DFT results

## BaMg2As2 in C2/m
PBEsol results
lattice constant a: 7.728 Å
lattice constant b: 4.467 Å
lattice constant c: 7.654 Å
density: 4.220 g/cm³
mean distance to the nearest neighbour: 2.822 Å
mean distance from As to its 4 nearest neighbours: 2.704 Å

## δ-SnAu in P6₃/mmc
PBEsol results
lattice constant a: 4.336 Å
lattice constant c: 5.540 Å
density: 11.62 g/cm³
mean distance to the nearest neighbour: 2.816 Å
lab value: a = 4.323, c = 5.517 Å (δ), density = 11.74 g/cm³ (δ, NiAs type)

## osmium dioxide in P4₂/mnm, biaxial ε_∥ = +2%, (001) plane
PBEsol results
lattice constant a: 4.543 Å
lattice constant c: 3.136 Å
density: 11.40 g/cm³
mean distance to the nearest neighbour: 1.969 Å
shortest distance from Os to its first shell of neighbours: 1.969 Å
longest distance from Os to its first shell of neighbours: 2.001 Å
lab value: unstrained OsO2 (rutile type, P42/mnm): a = 4.519, c = 3.196 Å; unstrained OsO2 (tetragonal, P42/mnm): density = 11.4 g/cm³ (298 K)

## Al₂BP₃ in P3m1, biaxial ε_∥ = -1.6%, (0001) plane
PBEsol results
lattice constant a: 3.577 Å
lattice constant c: 9.202 Å
density: 2.569 g/cm³
mean distance to the nearest neighbour: 2.153 Å
shortest distance from B to its first shell of neighbours: 1.967 Å
longest distance from B to its first shell of neighbours: 2.151 Å

## CdO in Fm-3m, +1.6% uniaxial strain along [111]
r2SCAN results
lattice constant a: 4.714 Å
density: 8.142 g/cm³
mean distance to the nearest neighbour: 2.357 Å
shortest distance from Cd to its first shell of neighbours: 2.357 Å
longest distance from Cd to its first shell of neighbours: 2.357 Å
mean transverse strain: -0.536 %
lab value: unstrained CdO (cubic, Fm-3m): a = 4.695 Å, density = 8150 kg/m³ (298 K)

## corundum-type gallium oxide, under 12 GPa
PBEsol results
lattice constant a: 4.935 Å
lattice constant c: 13.18 Å
density: 6.718 g/cm³
mean distance to the nearest neighbour: 1.900 Å
shortest distance from Ga to its first shell of neighbours: 1.900 Å
longest distance from Ga to its first shell of neighbours: 2.048 Å
lab value: Ga2O3 (alpha, R-3c) at ambient pressure: density = 6.44 g/cm³; Ga2O3 (corundum, R-3c) at ambient pressure: a = 4.982, c = 13.439 Å

## IrLaSi₃ in I4mm, biaxial ε_∥ = -1%, (001) plane
PBEsol results
lattice constant a: 4.212 Å
lattice constant c: 9.890 Å
density: 7.861 g/cm³
mean distance to the nearest neighbour: 2.516 Å
shortest distance from Si to its first shell of neighbours: 2.371 Å
longest distance from Si to its first shell of neighbours: 2.577 Å
lab value: unstrained IrLaSi3 (BaNiSn3 type, I4mm): a = 4.278, c = 9.831 Å (powder x-ray diffraction)

## antifluorite lithium telluride
PBEsol results
lattice constant a: 6.447 Å
density: 3.507 g/cm³
mean distance to the nearest neighbour: 2.792 Å
mean distance from Li to its 4 nearest neighbours: 2.792 Å
lab value: a = 6.5 Å (fluorite, X-ray diffraction), density = 3.39 g/cm³ (fluorite, X-ray)